DFT results

rev-vdW-DF2 predicts that Al(acac)(CH3) fragment (acac = acetylacetonate) on the Al/Ir-terminated IrAl(110) surface (acac: acetylacetonate) (remark: this method missed its lab check) has a formation energy relative to Al(s), CH4(g), H2O(g) and H2(g) of 1.75 eV.
r2SCAN meta-GGA gives an In atom (bonded to 6 O; 2.99 Å from the defect) at interstitial H (charge -1; as a hydroxyl; nearest metals Zn at 2.3 Å, Zn at 2.3 Å, Ga at 2.5 Å, Ga at 2.8 Å and In at 3.0 Å) in amorphous indium gallium zinc oxide with an atomic ratio of In:Ga:Zn = 1:1:2 (remark: such values missed their lab check, which had only other elements; a learned potential made the glass; metals trap two of the electrons, and in HSE06 such forms are almost never as stable as charge +1) a ¹¹⁵In quadrupole coupling C_Q (eQV_zz/h) of -196 MHz and an EFG asymmetry parameter η of 0.78.